Computed values

- MgSc3In2 (space group P4/mmm), (110) surface, 10.0 Å film: DFT-HSE06 density of electronic states g(E) within roughly 0.2 eV on either side of the Fermi level 0.616 states/eV per atom
- MnCo2Sn (space group Fm-3m), Ag substituting for Mn, 25% Ag: DFT-r2SCAN density of electronic states g(E) within roughly 0.4 eV on either side of the Fermi level 0.519 states/eV per atom, DOS spin polarization near EF -23.72 %, net spin magnetization integrated over the cell 19.63 Bohr magnetons, highest spin magnetic moment among all atomic sites 3.603 Bohr magnetons
- BaAg3Sb2 (space group No. 12), (110) slab, 13.2 Å slab: DFT-PBEsol density of electronic states g(E) within roughly 0.2 eV on either side of the Fermi level 0.226 states/eV per atom
- In2SSe2, two-dimensional (2D) nanosheet: HISS electron affinity χ 4.27 eV
- Ta4IrRhNi16 (space group No. 2): DFT-HSE06 mean atomic volume 11.9 A^3/atom
- Ni8Al (space group No. 139), neutral Ni monovacancy (VNi) (next to 1 Al and 11 Ni), cell size N_atoms = 27: DFT-r2SCAN average nearest-neighbor outward relaxation at the defect site -0.017 angstrom, largest atomic shift in the host crystal 0.059 angstrom
- HfZr2C3 (space group P-3m1): DFT-HSE06 density of electronic states g(E) within roughly 0.2 eV on either side of the Fermi level 0.102 states/eV per atom
- Mg5Zn4Al4 (space group No. 87): DFT-HSE06 calculated energy band gap 0.00 eV
- CsMg2Cd2As3 (space group No. 99), neutral Cs monovacancy (VCs), 32-site supercell, all Δμ = 0 relative to the elemental phases: MS1 (remark: doubtful: it includes the strain energy of another functional's geometry) defect formation energy 2.77 eV
- Sc2FePt (space group No. 123): mBEEF (remark: doubtful) Fermi-surface average of vF 6.695 10⁵ m/s
- Mn2Ge (space group No. 194), Sb on the Ge site (SbGe), 1 of 12 replaced: DFT-HSE06 (remark: doubtful: it includes the strain energy of another functional's geometry) energy of substitution 0.56 eV
- Y2PtTe (space group No. 166), (10-10) slab, 10.6 Å slab: DFT-PBEsol surface formation energy 1.18 J/m2
- Re3PtFe4 (space group Fmm2): DFT-PBEsol mean atomic volume 12.2 A^3/atom
- Y3O (space group No. 167), P on the O site (PO), 1 of 8 replaced: BEEF-vdW energy of substitution 3.46 eV
- Cu3AsS4 (space group No. 31), Ga on the Cu site (GaCu) (site 1 of 2), 1 of 12 replaced: DFT-r2SCAN energy of substitution -0.06 eV
- Ca3MgGe8O20 (space group No. 6): rigid-ion Morse (force field) mean atomic volume 10.9 A^3/atom
- RbKAuBi (space group No. 40), Te on the Bi site (TeBi), 1 of 8 replaced: r2SCAN+D4 (remark: doubtful) net spin magnetization integrated over the cell 0.499 Bohr magnetons, highest spin magnetic moment among all atomic sites 0.040 Bohr magnetons
- tetragonal AgInS2, Ta on the In site (TaIn), 1 of 8 replaced: mBEEF (remark: doubtful: the moment doesn't fit the electron count, so bands are partly filled on this k-mesh) net spin magnetization integrated over the cell 1.778 Bohr magnetons, highest spin magnetic moment among all atomic sites 1.051 Bohr magnetons
- La8GeTe4S3 (space group No. 166): optPBE-vdW density of electronic states g(E) within roughly 0.4 eV on either side of the Fermi level 0.525 states/eV per atom
- PdNF (space group No. 2), neutral F monovacancy (VF), cell size N_atoms = 36: DFT-PBEsol density of electronic states g(E) within roughly 0.4 eV on either side of the Fermi level 0.314 states/eV per atom
- Sc5AuCu4 (space group P4/mmm): r2SCAN+D3(BJ) mean atomic volume 17.1 A^3/atom
- Hf3ZrSe5Te3 (space group No. 8): HSE06+D3(BJ) E_f -1.32 eV atom⁻¹
- Ru2CoNi (space group P-6m2): PBEsol+SOC density of electronic states g(E) within roughly 0.2 eV on either side of the Fermi level 1.101 states/eV per atom, highest spin magnetic moment among all atomic sites 0.942 Bohr magnetons, maximum magnitude of the site-projected orbital moment 0.033 Bohr magnetons
- Zr6B3N2 (space group C2/m): DFT-r2SCAN E_f -1.09 eV atom⁻¹